r²SCAN run on Cu3Ba7H17 (#186) finished: magnetization M = 0.00 Bohr magnetons per atom
r²SCAN run on Gd3Sn (Pm-3m) finished: E_f = -0.54 eV atom⁻¹
DD-r²SCANH with spin-orbit coupling run on PdLi2TeO6 (#146) finished: smallest vertical gap relative to the band gap Eg, both from DD-r2SCANH = 0.00 eV
r²SCAN run on TaHfGe (#129) finished: density = 13.11 g/cc, cohesive energy per atom = 6.68 eV atom⁻¹, Fermi-level density of states = 0.351 per eV per atom
r²SCAN run on Co2ThSi2 (#139) finished: E_AFM − EFM at the same geometry = 9.5 meV per magnetic atom, Δ(E_↑↓ − E_↑↑) per 1% increase in cell volume = -1.05 meV per magnetic atom, volume change on going from antiparallel to parallel spin order = -0.27 %, ratio of magnetic moment magnitudes, parallel to antiparallel spin order = 1.02
PBE run on Mn2RbS2 (#139) finished: maximum local magnetic moment = 3.03 μ_B, saturation magnetization = 0.00 T, min(E_non-FM) − EFM = -253 meV per magnetic atom
r²SCAN run on YbO (ytterbium(II) oxide) (#225) finished: density = 11.56 g/cc, cohesive energy per atom = 5.61 eV atom⁻¹, Fermi-level density of states = 0.509 per eV per atom
r²SCAN run on Mn3As2 (#129) finished: density = 5.10 g/cc, cohesive energy per atom = 3.36 eV atom⁻¹, Fermi-level density of states = 0.11 per eV per atom